First-principles data

At the r2SCAN meta-GGA level, TaSbO5 [C2/c] shows an electron effective mass m* of 0.70 m_0.
At the r2SCAN+rVV10 level, Cs2KSb [P6_3/mmc] shows an electron effective mass m* of 0.22 m_0.
According to r2SCAN+rVV10, Na2CdSe2 [P3m1] has an electron effective mass m* of 0.15 m_0.
At the r2SCAN meta-GGA level, BaNb(BO3)2 [R-3] shows an electron effective mass m* of 2.40 m_0.
According to r2SCAN+rVV10, BaHfSe3 [Cmcm] has an electron effective mass m* of 0.28 m_0.
At the r2SCAN+rVV10 level, Ag3TeS3Br [R3m] shows an electron effective mass m* of 0.29 m_0.
According to r2SCAN meta-GGA, NaCa2EuF8 [I4/mmm] has an electron effective mass m* of 47.00 m_0.
At the r2SCAN meta-GGA level, Cu4Mg2V6O21 [P1] shows an electron effective mass m* of 9.70 m_0.
At the r2SCAN meta-GGA level, BaLaF5 [P4/mmm] shows an electron effective mass m* of 12.00 m_0.
At the r2SCAN+rVV10 level, CsAuPuS3 [Cmcm] shows an electron effective mass m* of 6.40 m_0.
At the r2SCAN meta-GGA level, LaCdB5O10 [P21/c] shows an electron effective mass m* of 6.10 m_0.
At the r2SCAN+rVV10 level, C12H15Cl3NO5P [P2_1] shows an electron effective mass m* of 19.00 m_0.